{"formula": "wurtzite GaN", "sg": "P63mc, no. 186", "case": "Zn_Ga-Be_i complex, charge +1, atom: N with 1 Be at 1.66 Å, 3 Ga at 1.99 to 2.04 Å and 1 Zn at 2.16 Å, 1.7 Å from the defect", "xc": "PBEsol ΔSCF on r2SCAN geometries", "remark": "such values missed their lab check", "N 1s BE shift vs. pristine crystal [eV]": 0.65}
{"formula": "baddeleyite-type HfO2", "case": "S_O-Li_i complex, charge +1, on the O site with 3 Hf at 2.04 to 2.14 Å, atom: S with 5 Hf at 2.37 to 3.27 Å, 7 O at 2.66 to 2.98 Å and 1 Li at 2.68 Å, part of the defect", "xc": "HSE06 ΔSCF on r2SCAN geometries", "remark": "such values missed their lab check, which had only other elements", "S 2p BE shift referenced to the sulfur-on-oxygen defect with charge 0 [eV]": 0.27}
{"formula": "solid Gd(C12H22NO2)3 (C12H22NO2 has SMILES CCC(C=C([O-])C(C)(C)C)=NCCOC)", "case": "molecular solid in P-1, primitive cell of 2 formula units, assumed to pack like the corresponding neodymium compound", "xc": "r2SCAN+rVV10//rev-vdW-DF2", "remark": "the same calculation in rev-vdW-DF2 missed its lab check on differences between like compounds; melting and decomposition are ignored", "log₁₀[p_vap(25 °C)/Pa]": -13.9, "log₁₀[p_vap(225 °C)/Pa]": -0.5, "log₁₀[p_vap(275 °C)/Pa]": 1.3, "log₁₀[p_vap(325 °C)/Pa]": 2.7, "sublimation temperature T_sub at a vapour pressure of 1 mmHg [K]": 576}
{"formula": "cubic AlAs", "case": "Be_Al-H_i complex, charge 0, atom: As with 1 H at 1.53 Å and 3 Al at 2.47 Å, 1.5 Å from the defect", "xc": "r2SCAN ΔSCF", "remark": "such values missed their lab check; one k-point can split like atoms by about 0.3 eV", "As 3d BE shift vs. pristine crystal [eV]": 0.72, "initial-state contribution to the As 3d core-level shift relative to the perfect crystal [eV]": 0.64, "core-hole screening component of the arsenic 3d XPS chemical shift vs. the defect-free crystal [eV]": 0.08}
{"formula": "hydroxylated (0001) slab of wurtzite ZnO (bridging OH: 5.6 nm⁻²)", "case": "surface Zn atom (bonded to 4 O; 1.3 Å below the adsorbate-free surface's top heavy atom) beside intact adsorbed SiH4, coverage = 0.92/nm2", "xc": "HSE06 ΔSCF on r2SCAN+rVV10 geometries", "remark": "its lab check passed, but had no case like this; the slab has an unscreened polarization field; the slab's own field lowers the top's lines by roughly 0.2 eV against the substrate's; at best metastable, as a reacted form is lower; a bond of the surface opens", "Zn 2p3/2 binding energy shift relative to the substrate peak [eV]": 0.46}
{"formula": "interstitial N at the (112)[1-10] symmetric tilt grain boundary in θ-CuAl2", "case": "one solute atom per 0.83 nm²", "xc": "DFT (r2SCAN)", "remark": "not checked against measurements; it's nearly two separate defects in one place; on the faces it's nearly two separate defects; the fracture surfaces are metastable; may depend strongly on the coverage", "Rice-Wang strengthening energy per solute atom (positive = strengthening, negative = embrittling), solute left at its as-cleaved site [eV]": 0.57, "ΔW_sep per unit area, no solute redistribution after cleavage [J m-2]": 0.11, "free-surface segregation energy of an interstitial solute in bulk CuAl2, solute at its post-cleavage position without relocation (negative if favourable) [eV]": 0.50}
{"formula": "perovskite SrTiO3 with 2 Sr replaced by Pb in a supercell of 8 formula units", "case": "one quasirandom cell at its zero-stress lattice parameters, Pm space group, pseudocubic axes ordered a ≤ b ≤ c", "xc": "PBEsol on r2SCAN+rVV10 geometries", "remark": "not checked against measurements", "mean Z*aa(Ti) [e]": 7.06, "average Born dynamical charge of Ti along b [e]": 6.84, "Born effective charge along c averaged over all Ti ions [e]": 6.48, "mean Z*aa(O) [e]": -3.29, "average Born dynamical charge of O along b [e]": -3.23, "Born effective charge along c averaged over all O ions [e]": -3.12}
{"formula": "reaction Ru(dmpd)2* + O* → Ru(dmpd)* + CH3C(CH2)CHC(CH3)CH2O* on Ru(10-11)", "case": "dmpd: 2,4-dimethylpentadienyl", "xc": "RPBE//rev-vdW-DF2", "remark": "this method puts whole depositions too far uphill", "ΔrE for separately adsorbed species [eV]": -1.79}
{"formula": "pristine TiC(100)", "case": "ordered monolayer of the phosphonic acid C8H19O3P (R-PO(OH)2 → RPO3H* + ½ H2, R = octyl), coverage 4.29 molecules nm⁻², 2 per surface cell", "xc": "optB88-vdW on rev-vdW-DF2 geometries", "remark": "not checked against measurements", "energy of reaction per attached molecule starting from the unfunctionalised substrate and the gas (negative if downhill) [eV]": -2.82}
{"formula": "aqueous H2O2/F⁻ oxidation of the Si-H bond, with Si(SiH3)2F-H as a cluster model of silicon", "case": "nonconcerted oxidation, 3 additional explicit H₂O, 1 M preformed etchant complex", "xc": "ωB97M-V/SMD//B3LYP-D4", "remark": "this method missed its lab check", "ΔG of the reactant complex vs. separated reactants (25 °C) [kJ/mol]": 15.0, "relative Gibbs energy of the intermediate adduct (25 °C, separated reactants taken as zero) [kJ/mol]": 15.3, "free energy of the second transition state (H–O bond forming, Si–H and O–O bonds breaking, hydrogen transfer) with respect to the isolated reactants at 25 °C [kJ/mol]": 79.3, "Gibbs energy ΔG of the post-reactive complex relative to the reactants at infinite separation (25 °C) [kJ/mol]": -445.6}
{"formula": "ordered Ga0.125Al0.875N", "sg": "Cm, no. 8", "case": "Gd_Ga defect, ordered alloy", "xc": "DD-RSH-CAM", "closest gadolinium–nitrogen distance, charge state +1 [angstrom]": 2.17, "off-center displacement of Gd (charge state +1) [angstrom]": 0.16, "closest gadolinium–nitrogen distance, charge state 0 [angstrom]": 2.18, "off-center displacement of Gd (charge state 0) [angstrom]": 0.04}
{"formula": "indium zinc oxide (amorphous, 1 In per 5 Zn)", "case": "O atom (bonded to 1 In and 2 Zn; 3.77 Å from the defect) at interstitial H (charge +1; as a hydroxyl; nearest metals Zn at 2.4 Å, Zn at 2.5 Å, Zn at 2.5 Å, Zn at 2.6 Å and In at 2.7 Å)", "xc": "DFT (r2SCAN)", "remark": "such values missed their lab check; a learned potential made the glass; the sign means little, as η is near 1", "oxygen-17 quadrupolar coupling C_Q [MHz]": 3.43, "EFG asymmetry parameter η": 0.99}
{"formula": "interstitial H in amorphous In-Ga-Zn oxide (In:Ga:Zn = 1:3:2)", "case": "Fermi level at the conduction band minimum, against ½H2", "xc": "HSE06 (relaxed in HSE06)", "remark": "a learned potential made the glass; the activation energy is too high, to judge by measurements", "sample-to-sample standard deviation of the sum of the lowest formation energy and the long-range migration barrier, charge state +1 [eV]": 0.05}
{"formula": "clean (-111)-oriented monoclinic ZrO2 surface", "case": "F atom (bonded to W; F-W 1.85 Å) of intact adsorbed WF6, coverage = 0.75/nm2", "xc": "HSE06 ΔSCF on r2SCAN+rVV10 geometries", "remark": "its lab check passed, but had no case like this; at best metastable, as a reacted form is lower; less sure, as electrons probably drifted into a level that the hole pulls down", "binding energy Eb of the fluorine 1s level with respect to the vacuum level of the surface without adsorbates (calibrated to one measured line) [eV]": 690.65}
{"formula": "aqueous-phase oxidation of the silicon–germanium bond in SiH(OH)2-GeH3 (a model cluster for SiGe) using H2O2 as the oxidant along with HCl", "case": "nonconcerted oxidation, 3 additional explicit H₂O, 1 M preformed etchant complex", "xc": "LC-ωPBE-D3(BJ)/SMD//B3LYP-D4", "remark": "this method missed its lab check", "Gibbs energy ΔG of the post-reactive complex relative to the reactants at infinite separation (25 °C) [kJ/mol]": -466.5}
{"formula": "3C-SiC", "sg": "F-43m, no. 216", "case": "Mg_Si defect, 3C polytype, charge -1, spin 1/2, about C3v symmetry, nucleus: Si with 4 C at 1.86 to 1.89 Å, 1.86 Å from the atom with the most spin, mean of 3 alike", "xc": "r2SCAN on HSE06 geometries", "remark": "the isotropic part lacks core polarization", "²⁹Si Fermi contact term [MHz]": 24.9, "²⁹Si anisotropic HFCC A_aniso (A∥ = A_iso + 2A_aniso) [MHz]": 0.66}
{"formula": "single Ge interstitial in H-free a-SiOC containing 9% C", "case": "q = 0, average of the lowest-energy sites of the cells", "xc": "DFT (r2SCAN)", "remark": "this method missed its lab check; the glass is a bond-switching model", "d_min(Ge–X), X = any neighbouring atom [angstrom]": 1.89}
{"formula": "HCHO/Rh(100)", "xc": "detailed balance with unit sticking on RPBE//rev-vdW-DF2", "remark": "the same calculation in rev-vdW-DF2 missed its lab check on binding energies", "lg(k_des/s⁻¹) at T = 200 °C": 10.9, "lg(k_des/s⁻¹) at T = 300 °C": 12.0, "lg(k_des/s⁻¹) at T = 400 °C": 12.7}
{"formula": "homogeneous gas-phase protolytic reaction between AlH(CH3)I and HI producing AlHI2 and CH4", "xc": "CCSD(T)//ωB97X-D3(BJ)", "ΔH_rxn at 298 K [kJ/mol]": -143.1}
{"formula": "the gas-phase ligand exchange Sn(CH3)4 + SiH2Cl2 → Sn(CH3)3Cl + SiH2ClCH3", "xc": "PW6B95-D3(BJ)//ωB97X-D3(BJ)", "remark": "not checked against measurements", "ΔH_rxn at 298 K [kJ/mol]": -44.8}
{"formula": "SiO2", "sg": "P3121, no. 152", "case": "cleavage along the (10-10) plane, α-quartz structure, cleaved between atomic planes 0.61 Å apart, Si-terminated on one side and O-terminated on the other", "xc": "PBEsol on rescaled r2SCAN geometries", "remark": "not checked against measurements; may depend on the slab's thickness", "unrelaxed work of separation (both surfaces combined) [J m-2]": 6.23}
{"formula": "amorphous phase of In-Ga-Zn-O with 1:1:2 cation stoichiometry", "case": "Zn atom (bonded to 4 O at 1.87 to 2.01 Å), defect-free, melt-quenched sample 7", "xc": "DFT (r2SCAN)", "remark": "such values missed their lab check; a learned potential made the glass", "⁶⁷Zn quadrupole coupling constant (C_Q) [MHz]": -23.1, "EFG asymmetry parameter η": 0.52}
{"formula": "product complex for the gas-phase protonolysis reaction InHF2 + H2 → InH2F + HF", "case": "multiplicity = 1", "xc": "ωB97M-V//ωB97X-D3(BJ)", "remark": "not checked against measurements", "ΔH(298 K) relative to separated reactants [kJ/mol]": -21.7}
{"formula": "shorted capacitor of polar (Pca21) Hf0.5Zr0.5O2 (001) on Ti-ended TiN(111) and under W(110)", "case": "8 cation planes thick, ordered alloy, rock-salt TiN and bcc W strained to fit the film, abrupt single-domain model, polarization counted from cubic fluorite", "xc": "PBEsol on r2SCAN+rVV10 geometries", "remark": "not checked against measurements; such voltages were far off in lab checks, mostly with the wrong sign", "built-in potential Vbi (n-type Schottky barrier at the top electrode minus that at the bottom, at D = 0) [V]": 0.88}
{"formula": "gallium zinc oxide (amorphous, 1 Ga per 5 Zn)", "case": "Ga atom (neighbours O at 1.84, 1.84 and 1.86 Å; H at 1.58 Å; nearest metal Zn at 2.84 Å; 1.58 Å from the defect) at an O vacancy holding two H (charge 0; as two H on metals; the missing O was bonded to 1 Ga and 3 Zn; nearest metals Zn at 1.6 Å, Ga at 2.0 Å, Zn at 2.2 Å, Zn at 2.3 Å and Ga at 3.3 Å)", "xc": "LAK on r2SCAN geometries", "remark": "such values missed their lab check; a learned potential made the glass", "C_Q(⁷¹Ga) [MHz]": -17.0, "EFG asymmetry parameter η": 0.66}
{"formula": "H-segregated Cu(111)/W(110) coincidence interface", "case": "one impurity atom per 1.11 nm², near-coincidence match of 10:8 surface cells, in-plane rotation 5.3°, misfit accommodated by straining the tungsten -0.3% and -2.3%", "xc": "DFT (PBEsol)", "remark": "not checked against measurements; an idealized interface, with no sites tried inside the W", "E_seg at the most stable segregation site, relative to an interstitial site in bulk Cu (negative if bound) [eV]": -0.27}
{"formula": "indium gallium oxide (amorphous, 1 In per 1 Ga)", "case": "O atom (neighbours Ga at 1.87 Å (which has 4 O), Ga at 1.97 Å (4 O), In at 2.29 Å (5 O), In at 2.54 Å (6 O); 3.96 Å from the defect) at an O vacancy holding one H (charge 0; as H on metal; the missing O was bonded to 3 In and 1 Ga; nearest metals Ga at 1.7 Å, In at 2.2 Å, In at 2.7 Å, In at 2.8 Å and Ga at 3.5 Å)", "xc": "DFT (r2SCAN)", "remark": "not checked against measurements; a learned potential made the glass; this form is never the stable one in HSE06", "one-third of the trace of the ¹⁷O hyperfine tensor [MHz]": -76.0, "principal ¹⁷O hyperfine coupling constant of smallest magnitude [MHz]": -63.0, "intermediate-magnitude principal value of the ¹⁷O hyperfine tensor [MHz]": -63.0, "¹⁷O hyperfine coupling Azz (largest-magnitude principal value) [MHz]": -102}
{"formula": "RuAl", "sg": "Pm-3m", "case": "Mo migration by the vacancy mechanism, starting from Mo on Ru's site and a vacancy of Ru, whose lowest pair has Mo moved to Al's site", "xc": "RPBE on r2SCAN geometries", "remark": "not checked against measurements; an upper bound; activation energies built on it missed their lab check", "barrier to long-range 3D migration [eV]": 2.41, "highest saddle-point energy for solute jumps, relative to the most stable solute–vacancy pair [eV]": 1.79}
{"formula": "cristobalite-like GeSe2", "sg": "I-42d, no. 122", "case": "Ir_Ge defect", "xc": "r2SCAN+rVV10 with HSE06 band edges", "remark": "a further charge may be stable", "maximum stable charge state, q_max [e]": 1, "lower limit of the stable charge states [e]": -3}
{"formula": "Ti2AlN", "sg": "P63/mmc, no. 194", "case": "Li diffusing by the vacancy mechanism, on the Al sublattice, in a pair with one Al vacancy", "xc": "PBEsol on r2SCAN geometries", "remark": "not checked against measurements; activation energies built on it missed their lab check", "migration barrier within the (001) plane [eV]": 0.80, "highest saddle-point energy for solute jumps, relative to the most stable solute–vacancy pair [eV]": 0.67}
{"formula": "a shorted capacitor of wurtzite AlN (0001) between Al(111) electrodes", "case": "8 cation planes thick, fcc Al strained to fit the film, abrupt single-domain model, polarized from bottom to top, with one N vacancy in the layer of cation plane 6 from the bottom, one per 58 Å², neutral cell", "xc": "LDA on r2SCAN+rVV10 geometries", "remark": "not checked against measurements; an electrode reconstructed", "uncorrected vacancy formation energy referenced to N2 at 0 K [eV]": 5.69}
{"formula": "CH3OH on the (110) surface of molybdenum precovered with 8.9 chlorine atoms per nm²", "case": "in-plane cell area 1.12 nm²", "xc": "rev-vdW-DF2", "adsorbate net charge from Bader charge analysis [e]": -0.01, "adsorbate-induced work function change [eV]": 0.05, "upper end of the adsorbate's harmonic vibrational spectrum [cm⁻¹]": 3656}